MACE-MPA-0 (machine-learned potential) gives a neutral Si vacancy (V_{Si}) (next to 2 Co, 2 Ni and 6 Si) in CoNi3Si8 (No. 65) (supercell size: 24 atoms, reference: pure elements) an energy of formation of 1.19 eV.

GGA-PBE predicts that neutral H in an interstitial position (H_{i}) in Ge5SiSn6 (No. 1) (supercell size: 24 atoms, reference: pure elements) has an energy of formation of 0.98 eV.

MACE-MPA-0+D3(BJ) (machine-learned potential) predicts that a neutral O vacancy (V_{O}) (next to 2 Mg and 2 Zn) in ordered Mg0.25Zn0.75O (No. 38) (supercell size: 32 atoms, reference: pure elements) has an energy of formation of 5.38 eV.

vdW-DF-cx gives a neutral Rb vacancy (V_{Rb}) in vacancy-ordered double perovskite Cl6Rb2W (supercell size: 36 atoms, reference: pure elements) (remark: doubtful: it includes the strain energy of another functional's geometry) an energy of formation of 3.52 eV.

GGA-PBEsol gives a neutral Si-on-Sn antisite defect (Si_{Sn}) in C3GeSi3Sn (No. 156) (supercell size: 32 atoms, reference: pure elements) an energy of formation of -1.85 eV.

PET-OMat-S (machine-learned potential) gives a neutral Si vacancy (V_{Si}) in wurtzite silicon carbide (36-site supercell, μ_Si at the Si-rich limit) an energy of formation of 7.61 eV.

GGA-PBEsol gives a neutral Co vacancy (V_{Co}) in β-cobalt aluminide (32-site supercell, μ_Co at the Co-rich limit) an energy of formation of 1.35 eV.

MACE-MPA-0+D3(BJ) (machine-learned potential) gives a neutral In vacancy (V_{In}) (site 2 of 4) in In4SSe2Te (No. 156) (supercell size: 32 atoms, reference: pure elements) an energy of formation of 2.74 eV.